Relaxed structures from a DFT study of the reaction O-As(NMe2)2* + H2O → O-As(NMe2)(OH)* + HNMe2 (co-reactant's ligand exchange; following O-H* + As(NMe2)3 → O-As(NMe2)2* + HNMe2; the grafted As is bonded to one O of the surface) on α-cristobalite SiO2(101) with 4.9 single silanols per nm²

They can include metastable forms, forms that only their symmetry keeps from distorting, and reference structures, such as a clean host or a free molecule. Many lattices were held, and may come from another functional. Learned potentials proposed many of the starting structures, and made any amorphous part.

A slab (1 As, 2 C, 22 H, 1 N, 65 O and 32 Si atoms), relaxed in r2SCAN+rVV10 with the first 40 atoms held:
123
Lattice="12.8567 0 0 -2.0524 12.6918 0 0 0 25" pbc="T T F"
H 7.08 2.814 6
H 3.353 5.987 6
H -0.375 9.16 6
H 8.755 12.333 6
H 1.73 0.184 6.474
H 10.859 3.357 6.474
H 7.132 6.53 6.474
H 3.405 9.703 6.474
O 5.86 1.102 7.332
O 2.133 4.275 7.332
O 11.262 7.448 7.332
O 7.535 10.621 7.332
Si 6.589 2.542 7.355
Si 2.862 5.715 7.355
Si -0.866 8.888 7.355
Si 8.264 12.061 7.355
Si 2.254 0.294 7.843
O 9.266 0.518 7.774
Si 11.383 3.467 7.843
O 5.539 3.691 7.774
Si 7.656 6.64 7.843
O 1.812 6.864 7.774
Si 3.929 9.813 7.843
O 10.942 10.037 7.774
O 0 2.816 7.898
O 9.129 5.989 7.898
O 5.402 9.162 7.898
O 1.675 12.335 7.898
Si 5.232 0.017 8.345
O 2.383 1.84 8.29
Si 1.505 3.19 8.345
O 11.512 5.013 8.29
Si 10.634 6.363 8.345
O 7.785 8.186 8.29
Si 6.907 9.536 8.345
O 4.058 11.358 8.29
O 7.806 2.577 8.414
O 4.078 5.75 8.414
O 0.351 8.923 8.414
O 9.48 12.096 8.414
Si 5.383 4.897 8.846
Si 10.773 11.237 8.847
Si 9.104 1.719 8.851
O 10.41 2.671 8.866
O 6.683 5.852 8.865
Si 1.65 8.067 8.859
O 2.955 9.019 8.866
O -0.774 12.186 8.87
O 5.254 0.624 9.845
O 10.682 7.014 9.818
O 6.941 10.187 9.818
O 1.544 3.781 9.851
O 8.881 1.152 10.344
O 5.215 4.329 10.347
O 10.502 10.645 10.324
O 1.461 7.512 10.368
O 9.291 5.277 11.195
O 5.478 8.511 11.202
Si 4.627 0.368 11.311
O 0.107 2.1 11.289
Si 0.899 3.509 11.304
Si 10.029 6.717 11.256
Si 6.277 9.921 11.258
O 1.772 11.653 11.287
O -0.109 4.726 11.641
O 8.967 7.879 11.608
O 5.264 11.121 11.616
O 3.627 1.594 11.661
Si 11.035 10.787 11.84
Si 9.413 1.323 11.864
Si 5.731 4.562 11.863
Si 1.939 7.699 11.908
O -0.347 10.141 11.937
O 10.873 0.66 12.011
O 7.196 3.939 12.109
O 3.422 7.096 12.12
O 9.566 2.881 12.274
O 5.827 6.124 12.253
O -1.676 12.335 12.284
O 5.79 0.381 12.435
Si 12.402 1.031 12.381
O 2.056 3.513 12.446
Si 8.753 4.271 12.355
O 11.193 6.741 12.379
Si 4.965 7.488 12.355
O 2.024 9.252 12.35
O 7.443 9.899 12.378
Si 1.143 10.613 12.364
Si 8.741 9.011 12.746
O 8.372 0.571 12.839
Si 3.443 2.756 12.77
O 4.684 3.784 12.816
Si -0.354 5.87 12.76
O 10.03 9.986 12.827
Si 5.078 12.228 12.789
O 0.917 6.866 12.851
O 8.975 4.99 13.804
O 5.165 8.196 13.812
O 1.166 11.34 13.804
O 12.565 1.678 13.855
H 6.075 8.212 14.148
H 9.88 4.947 14.151
O -0.727 5.168 14.184
O 8.379 8.291 14.162
H 4.798 10.562 14.24
O 4.937 11.517 14.236
O 3.331 2.122 14.28
H 8.686 7.383 14.279
H -0.339 4.303 14.366
H 0.248 1.146 14.479
H 4.18 2.013 14.721
H 2.306 0.832 14.901
As 0.006 11.219 15.226
O 1.597 0.248 15.253
H 2.896 12.401 15.824
H 2.754 9.842 15.896
H 1.237 9.128 16.486
N 1.263 11.231 16.549
C 1.948 9.946 16.639
H 3.657 0.599 16.707
C 2.175 12.36 16.655
H 2.381 9.83 17.638
H 2.741 12.27 17.587

A slab (1 As, 2 C, 22 H, 1 N, 65 O and 32 Si atoms), relaxed in r2SCAN+rVV10 with the first 40 atoms held:
123
Lattice="12.8567 0 0 -2.0524 12.6918 0 0 0 25" pbc="T T F"
H 7.08 2.814 6
H 3.353 5.987 6
H -0.375 9.16 6
H 8.755 12.333 6
H 1.73 0.184 6.474
H 10.859 3.357 6.474
H 7.132 6.53 6.474
H 3.405 9.703 6.474
O 5.86 1.102 7.332
O 2.133 4.275 7.332
O 11.262 7.448 7.332
O 7.535 10.621 7.332
Si 6.589 2.542 7.355
Si 2.862 5.715 7.355
Si -0.866 8.888 7.355
Si 8.264 12.061 7.355
Si 2.254 0.294 7.843
O 9.266 0.518 7.774
Si 11.383 3.467 7.843
O 5.539 3.691 7.774
Si 7.656 6.64 7.843
O 1.812 6.864 7.774
Si 3.929 9.813 7.843
O 10.942 10.037 7.774
O 0 2.816 7.898
O 9.129 5.989 7.898
O 5.402 9.162 7.898
O 1.675 12.335 7.898
Si 5.232 0.017 8.345
O 2.383 1.84 8.29
Si 1.505 3.19 8.345
O 11.512 5.013 8.29
Si 10.634 6.363 8.345
O 7.785 8.186 8.29
Si 6.907 9.536 8.345
O 4.058 11.358 8.29
O 7.806 2.577 8.414
O 4.078 5.75 8.414
O 0.351 8.923 8.414
O 9.48 12.096 8.414
Si 10.772 11.237 8.847
Si 9.109 1.72 8.852
O 10.409 2.678 8.866
Si 5.379 4.893 8.855
O 6.681 5.848 8.866
Si 1.651 8.066 8.856
O 2.955 9.02 8.867
O -0.773 12.184 8.87
O 5.257 0.642 9.836
O 1.539 3.822 9.829
O 10.677 7.007 9.821
O 6.928 10.175 9.827
O 10.483 10.654 10.323
O 8.945 1.145 10.354
O 5.192 4.326 10.358
O 1.462 7.499 10.359
O 0.144 2.101 11.237
O 9.238 5.301 11.2
O 5.516 8.475 11.239
O 1.787 11.64 11.243
Si 4.61 0.373 11.29
Si 0.897 3.537 11.277
Si 10.012 6.723 11.256
Si 6.292 9.897 11.278
O -0.145 4.723 11.627
O 8.974 7.908 11.604
O 3.593 1.571 11.656
O 5.265 11.085 11.66
Si 11.054 10.801 11.827
Si 9.441 1.349 11.884
Si 5.681 4.51 11.893
Si 1.939 7.684 11.897
O -0.333 10.141 11.871
O 10.91 0.734 12.136
O 7.164 3.908 12.111
O 3.421 7.088 12.122
O 9.548 2.911 12.279
O 5.789 6.07 12.304
O 2.032 9.238 12.33
Si 1.153 10.598 12.316
O -1.646 12.351 12.253
O 5.787 0.391 12.406
Si 12.471 1.063 12.374
O 2.057 3.569 12.402
Si 8.708 4.286 12.356
O 11.169 6.734 12.386
Si 4.965 7.456 12.382
O 7.465 9.918 12.393
O 8.384 0.566 12.823
Si 3.375 2.708 12.795
O 4.655 3.701 12.842
Si -0.37 5.868 12.752
O 0.904 6.861 12.834
Si 8.769 9.032 12.754
O 10.059 10.008 12.834
Si 5.073 12.25 12.767
O -0.132 1.73 13.84
O 8.925 5.006 13.806
O 5.167 8.171 13.837
O 1.118 11.316 13.754
H 0.788 1.715 14.147
O 3.019 2.059 14.232
H 9.824 4.944 14.162
O -0.73 5.178 14.185
H 6.065 8.128 14.195
O 8.429 8.309 14.173
O 4.836 11.609 14.25
H 8.726 7.395 14.276
H 4.975 10.658 14.345
H -0.311 4.333 14.386
H 3.573 1.353 14.628
H 5.393 0.007 15.321
As 1.858 11.008 15.391
H -1.068 12.357 15.392
O 4.454 0.024 15.571
H -1.078 9.849 15.569
H 2.202 0.566 16.341
C -0.464 12.358 16.312
C -0.412 9.94 16.442
N 0.372 11.172 16.419
H 0.248 9.067 16.466
H -1.148 12.384 17.167
H -1.03 9.919 17.345

A slab (1 As, 2 C, 22 H, 1 N, 65 O and 32 Si atoms), relaxed in r2SCAN+rVV10 with the first 40 atoms held:
123
Lattice="12.8567 0 0 -2.0524 12.6918 0 0 0 25" pbc="T T F"
H 7.08 2.814 6
H 3.353 5.987 6
H -0.375 9.16 6
H 8.755 12.333 6
H 1.73 0.184 6.474
H 10.859 3.357 6.474
H 7.132 6.53 6.474
H 3.405 9.703 6.474
O 5.86 1.102 7.332
O 2.133 4.275 7.332
O 11.262 7.448 7.332
O 7.535 10.621 7.332
Si 6.589 2.542 7.355
Si 2.862 5.715 7.355
Si -0.866 8.888 7.355
Si 8.264 12.061 7.355
Si 2.254 0.294 7.843
O 9.266 0.518 7.774
Si 11.383 3.467 7.843
O 5.539 3.691 7.774
Si 7.656 6.64 7.843
O 1.812 6.864 7.774
Si 3.929 9.813 7.843
O 10.942 10.037 7.774
O 0 2.816 7.898
O 9.129 5.989 7.898
O 5.402 9.162 7.898
O 1.675 12.335 7.898
Si 5.232 0.017 8.345
O 2.383 1.84 8.29
Si 1.505 3.19 8.345
O 11.512 5.013 8.29
Si 10.634 6.363 8.345
O 7.785 8.186 8.29
Si 6.907 9.536 8.345
O 4.058 11.358 8.29
O 7.806 2.577 8.414
O 4.078 5.75 8.414
O 0.351 8.923 8.414
O 9.48 12.096 8.414
Si 9.101 1.721 8.846
Si 5.379 4.891 8.847
Si 1.651 8.065 8.848
O 10.411 2.669 8.868
O 6.681 5.849 8.866
O 2.955 9.019 8.868
Si 10.777 11.239 8.853
O -0.773 12.19 8.868
O 5.273 0.676 9.816
O 10.696 6.991 9.831
O 6.907 10.166 9.836
O 1.548 3.782 9.851
O 8.853 1.158 10.336
O 5.193 4.293 10.333
O 1.459 7.472 10.34
O 10.551 10.669 10.348
O 9.311 5.226 11.186
O 1.844 11.62 11.15
Si 4.643 0.367 11.266
O 0.169 2.078 11.31
Si 0.951 3.496 11.322
Si 10.049 6.665 11.267
O 5.559 8.462 11.298
Si 6.318 9.893 11.316
O 8.999 7.828 11.639
O 3.598 1.531 11.664
O -0.078 4.695 11.683
Si 9.431 1.288 11.838
Si 5.732 4.469 11.848
O 5.303 11.065 11.751
O 10.897 0.622 11.895
Si 1.995 7.663 11.855
Si 11.092 10.796 11.868
O 7.212 3.839 12.017
O -0.275 10.181 11.968
O 3.458 7.021 12.054
O 5.853 6.027 12.247
O 9.608 2.84 12.294
Si 8.746 4.21 12.321
O 2.097 9.222 12.254
Si 1.256 10.602 12.266
O 5.815 0.393 12.376
Si 12.394 1.014 12.364
O 11.201 6.657 12.408
Si 4.997 7.392 12.382
O 7.533 9.887 12.385
O -1.663 12.335 12.361
O 2.111 3.52 12.45
O 8.424 0.53 12.838
Si 3.447 2.671 12.813
O 4.721 3.671 12.814
Si -0.296 5.868 12.772
O 0.962 6.88 12.833
Si 8.812 8.98 12.766
O 10.118 9.937 12.834
Si 5.074 12.25 12.837
O 1.451 11.383 13.662
O 8.887 4.942 13.779
O 12.441 1.615 13.873
O 5.086 7.982 13.888
H 11.999 2.457 14.017
H 9.749 4.874 14.208
H 8.65 7.324 14.245
H 5.949 8.26 14.217
O 8.498 8.277 14.2
O 3.234 2.045 14.286
O -0.576 5.223 14.251
O 4.843 11.678 14.326
H 3.877 1.413 14.637
H 0.195 4.931 14.747
H 4.003 11.902 14.761
H 2.396 8.359 14.896
H 3.269 9.848 15.272
As 0.817 11.423 15.334
H 0.018 8.157 15.515
C 2.537 9.138 15.656
O 2.361 12.344 15.719
N 1.281 9.798 15.972
C 0.194 8.894 16.312
H -0.734 9.45 16.471
H 2.95 8.665 16.554
H 2.422 12.495 16.671
H 0.429 8.35 17.234
